Calculated properties

PtAu (space group R-3m), (10-10) surface, 4.9 Å film by GGA-PBE -> mean distance to the nearest neighbour 2.692 Å, distance between the film's outermost nuclei 3.249 Å, shortest distance between two atoms 2.659 Å
ordered GaP₀.₂As₀.₈ (space group R3m, no. 160), (112̄0) surface, film thickness 8.1 Å by GGA-PBE -> mean distance to the nearest neighbour 2.437 Å, distance between the film's outermost nuclei 6.666 Å, shortest distance between two atoms 2.349 Å
CoP2 (space group P21/c), (010) surface, 5.5 Å film by GGA-PBE -> mean distance to the nearest neighbour 2.174 Å, distance between the film's outermost nuclei 4.168 Å, shortest distance between two atoms 2.151 Å
SiC (space group P6₃/mmc, no. 194), (112̄0) surface, film thickness 8.6 Å by GGA-PBEsol -> mean distance to the nearest neighbour 1.924 Å, distance between the film's outermost nuclei 7.119 Å, shortest distance between two atoms 1.862 Å
PdNiGeSi, (100)-cut slab, ~8 Å thick, indexed on the ordered crystal's axes, outermost Ge replaced by Pt by GGA-PBE -> mean distance to the nearest neighbour 2.339 Å, height between the outermost atoms 6.634 Å, distance from a replaced site to the nearest atom of the rest of the film 2.381 Å
MgHgZnS₃ (space group P3m1, no. 156), (112̄0) surface, film thickness 4.0 Å by GGA-PBEsol -> mean distance to the nearest neighbour 2.286 Å, distance between the film's outermost nuclei 2.484 Å, shortest distance between two atoms 2.179 Å
AgNiSn2 (space group P-3m1), (10-10) surface, 10.8 Å film by GGA-PBE -> mean distance to the nearest neighbour 2.629 Å, distance between the film's outermost nuclei 9.381 Å, shortest distance between two atoms 2.563 Å
TaMoSe₄ (space group Pmmn, no. 59), free-standing 2D crystal, 2L by PBE+D3(BJ) -> mean distance to the nearest neighbour 2.554 Å, height between the outermost atoms 9.694 Å, mean spacing of the layers 6.312 Å
ordered Cd₀.₄Zn₀.₆S (space group R3m, no. 160), (112̄0) surface, film thickness 7.8 Å by GGA-PBEsol -> mean distance to the nearest neighbour 2.315 Å, distance between the film's outermost nuclei 6.520 Å, shortest distance between two atoms 2.246 Å
Sc5InN6 (space group C2/m), (100) surface, 20.5 Å film by GGA-PBE -> mean distance to the nearest neighbour 2.233 Å, distance between the film's outermost nuclei 18.34 Å, shortest distance between two atoms 2.202 Å
TiWAl6 (space group C2/m), (010) surface, 5.7 Å film by GGA-PBE -> mean distance to the nearest neighbour 2.667 Å, distance between the film's outermost nuclei 3.945 Å, shortest distance between two atoms 2.594 Å
ordered RuGe₀.₅Si₀.₅ (space group P4/mmm, no. 123), (110) surface, film thickness 6.3 Å by GGA-PBEsol -> mean distance to the nearest neighbour 2.490 Å, distance between the film's outermost nuclei 4.616 Å, shortest distance between two atoms 2.456 Å
ScNbO₄ (space group Pmn2₁, no. 31), (100) surface, film thickness 10.2 Å by GGA-PBEsol -> mean distance to the nearest neighbour 1.902 Å, distance between the film's outermost nuclei 10.64 Å, shortest distance between two atoms 1.717 Å
AlVC₂ (space group P6₃mc, no. 186), (101̄0) surface, film thickness 14.3 Å by GGA-PBEsol -> mean distance to the nearest neighbour 1.918 Å, distance between the film's outermost nuclei 12.93 Å, shortest distance between two atoms 1.836 Å
TiSe (space group Pnma), (100) surface, 6.4 Å film by GGA-PBEsol (remark: doubtful: the cells may differ in a second way, such as a distortion that only some of them made, so their differences needn't come from the stated change) -> mean distance to the nearest neighbour 2.483 Å, distance between the film's outermost nuclei 6.649 Å, shortest distance between two atoms 2.444 Å
NiSiAs (space group F-43m), (110) surface, 5.9 Å film by DFT-LDA -> mean distance to the nearest neighbour 2.325 Å, distance between the film's outermost nuclei 4.030 Å, shortest distance between two atoms 2.235 Å
Ti3CrCN3 (space group Cm), (010) surface, 4.5 Å film by GGA-PBEsol -> mean distance to the nearest neighbour 1.960 Å, distance between the film's outermost nuclei 3.200 Å, shortest distance between two atoms 1.797 Å
CoCu (space group P6̄m2, no. 187), (112̄0) surface, film thickness 8.6 Å by GGA-PBEsol -> mean distance to the nearest neighbour 2.367 Å, distance between the film's outermost nuclei 7.371 Å, shortest distance between two atoms 2.272 Å
Ru, (0001)-cut slab, about 13 Å thick, with iron in place of the outermost ruthenium by GGA-PBEsol (remark: doubtful) -> mean distance to the nearest neighbour 2.575 Å, distance from a replaced site to the nearest atom of the rest of the film 2.552 Å
CoNiGe₂Si₂ (space group R3̄m, no. 166), (112̄0) surface, film thickness 3.9 Å by GGA-PBEsol -> mean distance to the nearest neighbour 2.278 Å, distance between the film's outermost nuclei 2.142 Å, shortest distance between two atoms 2.196 Å
HfZrTi2N2 (space group Cmmm), (100) surface, 10.4 Å film by GGA-PBEsol -> mean distance to the nearest neighbour 2.110 Å, distance between the film's outermost nuclei 9.428 Å, shortest distance between two atoms 1.999 Å
ScNbCo₂Sb₂ (space group R3m, no. 160), (112̄0) surface, film thickness 4.2 Å by DFT-LDA -> mean distance to the nearest neighbour 2.329 Å, distance between the film's outermost nuclei 2.608 Å, shortest distance between two atoms 2.185 Å
CoNiSi₄ (space group P4/nmm, no. 129), (100) surface, film thickness 3.8 Å by GGA-PBE -> mean distance to the nearest neighbour 2.264 Å, distance between the film's outermost nuclei 2.559 Å, shortest distance between two atoms 2.198 Å
umangite (Cu₃Se₂), (100) surface, film thickness 6.2 Å by GGA-PBEsol -> mean distance to the nearest neighbour 2.322 Å, distance between the film's outermost nuclei 5.953 Å, shortest distance between two atoms 2.301 Å